Compound	Space group	Theory	Result
KLi2SrH5	P4/mmm	DFT-r2SCAN	electron effective mass in the ab plane 0.55 m₀
TlPm(SeO3)2	C2/c	DFT-r2SCAN	electron mass in a direction 6° away from the perpendicular to the b–c plane 1.1 m₀; electron effective mass along [010] 1.1 m₀; effective electron mass at 6° to the c direction 2.4 m₀
(C4H6O2N2)(C2H2O4)·2H2O	P-1	r2SCAN+rVV10	electron effective mass along a direction 6° from [11−1] 8.6 m₀; electron effective mass along a direction 24° from [1−1−1] 19 m₀; electron effective mass along a direction 17° from [1−11] 39 m₀
LiCu2F4	P2_1/m, monoclinic	DFT-r2SCAN	electron effective mass along a direction 2° from [10−1] 3.3 m₀
Na2BiSbO4	C2, monoclinic	DFT-r2SCAN	electron mass in a direction 8° away from the perpendicular to the b–c plane 0.27 m₀; electron effective mass along [010] 0.45 m₀; effective electron mass at 8° to the c direction 0.76 m₀
Ag2InF5	Cmcm, orthorhombic	DFT-r2SCAN	electron effective mass along [010] 0.48 m₀; effective electron mass in the a direction 0.50 m₀; effective mass of electrons along the crystallographic c axis 0.63 m₀
CrAt3	R-3, rhombohedral	r2SCAN+rVV10	electron effective mass in the ab plane 2.8 m₀; effective mass of electrons along the crystallographic c axis 1.4 m₀
Cs2Ce2ZrSe6	C2/m, monoclinic	r2SCAN+rVV10	electron effective mass along [010] 0.74 m₀; electron effective mass along a direction 19° from [101] 1.1 m₀; electron effective mass along a direction 8° from [10−1] 2.3 m₀
C3H5N3O4S	P-1, triclinic	r2SCAN+rVV10	electron mass in a direction 23° away from the perpendicular to the b–c plane 3.2 m₀; effective electron mass at 13° to the c direction 4.9 m₀; effective mass of electrons (3° from the normal to the a–c plane) 32 m₀
Li4NiMoO6	C2, monoclinic	r2SCAN+U	effective mass m_n* for electrons 4° away from the a axis 1.9 m₀; electron effective mass along [010] 2.2 m₀; electron effective mass at 4° from the normal to the ab plane 3.7 m₀
C8H14CaN4O8S2	P-1, triclinic	r2SCAN+rVV10	electron effective mass along a direction 27° from [10−1] 3.9 m₀; electron effective mass along a direction 17° from [101] 5.9 m₀; effective mass of electrons (10° from the normal to the a–c plane) 9.5 m₀
La2MgMnSe5	Cmc2_1, orthorhombic	DFT-r2SCAN	effective electron mass in the a direction 0.50 m₀; effective mass of electrons along the crystallographic c axis 0.56 m₀; electron effective mass along [010] 1.7 m₀
NaLiHfBr6	P-31c, trigonal	r2SCAN+rVV10	electron effective mass in the ab plane 3.1 m₀; effective mass of electrons along the crystallographic c axis 11 m₀
Ag4O2N2S	Pna2_1, orthorhombic	DFT-r2SCAN	electron effective mass along [010] 0.45 m₀; effective electron mass in the a direction 0.63 m₀; effective mass of electrons along the crystallographic c axis 0.67 m₀
BaCaFeSe3	Cmcm	r2SCAN+rVV10	electron effective mass along [010] 4.0 m₀; effective electron mass in the a direction 6.8 m₀; effective mass of electrons along the crystallographic c axis 20 m₀
Rb2LiTiBr6	C2/m	r2SCAN+U+rVV10	electron effective mass along [010] 2.6 m₀; electron effective mass at 8° from the normal to the ab plane 4.8 m₀; effective mass m_n* for electrons 8° away from the a axis 6.7 m₀
KTlMnF6	P-31c	r2SCAN+U	electron effective mass in the ab plane 0.84 m₀; effective mass of electrons along the crystallographic c axis 1.2 m₀
C10H8CoN6O4S2	P-1	r2SCAN+rVV10	electron effective mass along a direction 8° from [1−1−1] 1.4 m₀; electron effective mass along a direction 23° from [11−1] 2.0 m₀; effective mass m_n* for electrons 16° away from the a axis 6.7 m₀
C16H24Br2O8	P-1	r2SCAN+rVV10	effective mass of electrons along the crystallographic c axis 2.8 m₀; electron effective mass along a direction 27° from [111] 42 m₀
Tl4Nd3BiS8	R-3m, rhombohedral	r2SCAN+rVV10	electron effective mass in the ab plane 0.48 m₀; effective mass of electrons along the crystallographic c axis 0.35 m₀
Na3Fe2S4	Pnma, orthorhombic	DFT-r2SCAN	effective electron mass in the a direction 7.1 m₀; effective mass of electrons along the crystallographic c axis 7.5 m₀; electron effective mass along [010] 27 m₀
C4H12Cl3N4O2Rh	P-1	r2SCAN+rVV10	electron mass in a direction 16° away from the perpendicular to the b–c plane 6.3 m₀; electron effective mass along a direction 13° from [011] 10 m₀
Tl3HgNp3S8	P-1	r2SCAN+rVV10	effective mass of electrons (20° from the normal to the a–c plane) 1.4 m₀; effective mass m_n* for electrons 8° away from the a axis 4.3 m₀
Zn2Sn3O8	P6_3mc, hexagonal	DFT-r2SCAN	electron effective mass in the ab plane 0.24 m₀; effective mass of electrons along the crystallographic c axis 0.28 m₀
Cr3Ti(PO4)6	P1, triclinic	r2SCAN+U	electron effective mass along a direction 15° from [1−10] 4.0 m₀; electron effective mass along a direction 5° from [11−1] 5.6 m₀; electron effective mass along a direction 10° from [111] 6.9 m₀
MgP2	P4_32_12, tetragonal	DFT-r2SCAN	electron effective mass in the ab plane 1.1 m₀; effective mass of electrons along the crystallographic c axis 0.85 m₀
Tl3TiOF5	P1, triclinic	DFT-r2SCAN	electron effective mass along a direction 15° from [1−1−1] 4.0 m₀; electron effective mass along a direction 24° from [1−11] 12 m₀; electron effective mass along a direction 25° from [11−1] 15 m₀
Ba4ZrN4	P-1, triclinic	DFT-r2SCAN	electron effective mass along a direction 27° from [10−1] 0.50 m₀; m_e* at 18° from b 0.69 m₀; electron effective mass along a direction 11° from [1−11] 3.7 m₀
Na2ZnPt2O6	C2/m, monoclinic	DFT-r2SCAN	electron effective mass along [010] 1.3 m₀; electron effective mass along a direction 15° from [10−1] 1.6 m₀; electron effective mass along a direction 12° from [101] 3.1 m₀
BaCaTe2	R-3m, rhombohedral	r2SCAN+rVV10	electron effective mass in the ab plane 0.38 m₀; effective mass of electrons along the crystallographic c axis 0.37 m₀
Na3Ce2NpS6	C2/m, monoclinic	DFT-r2SCAN	m_e* (⊥ ab) 0.94 m₀; electron effective mass along [010] 1.1 m₀; effective electron mass in the a direction 1.1 m₀
Ac3Al2RhO9	P-3m1, trigonal	DFT-r2SCAN	electron effective mass in the ab plane 1.1 m₀; effective mass of electrons along the crystallographic c axis 2.0 m₀